Al2GaAs3 [Imm2], (010) surface, 6.1 Å film by GGA-PBE => surface energy γ 0.77 J/m²
alpha-cristobalite SiO2 [P41212], (001) surface, 8.8 Å film by PBE+D3(BJ) (remark: doubtful: it includes the strain energy of another functional's geometry) => surface energy γ 2.06 J/m²; vs observed: SiO2 (amorphous): mean surface energy = 0.259 J/m² (296 K, surface in air, HF solution calorimetry)